Calculated properties

Compound & Symmetry & System & Method & Remark & ¹⁷O NQCC [MHz] & Voronoi spin population of the atom [electrons] \\
\hline
α-quartz silica & No. 154 & substitutional arsenic impurity at the silicon site complexed with a substitutional carbon impurity at the silicon site (As_Si–C_Si), charge 0, spin 1/2, about C1 symmetry, nucleus: O with 1 Si at 1.62 Å and 1 As at 1.73 Å, 1.73 Å from the atom with the most spin, the higher in isotropic coupling's size of 2 such & r2SCAN on HSE06 geometries & this charge is never the stable one & -7.76 & 0.045 \\
monoclinic HfO2 & P21/c & Sn on Hf's site next to interstitial H, charge 0, spin 1/2, about C1 symmetry, nucleus: O with 3 Hf at 2.12 to 2.22 Å and 1 Sn at 2.34 Å, 2.34 Å from the atom with the most spin & r2SCAN on HSE06 geometries & this charge is never the stable one & -0.89 & 0.061 \\